First-principles data

Q: What does SevenNet-0 (machine-learned potential) give for Mg2Cu3Ge in P63/mmc?
A: The E_f is -0.2 eV atom⁻¹.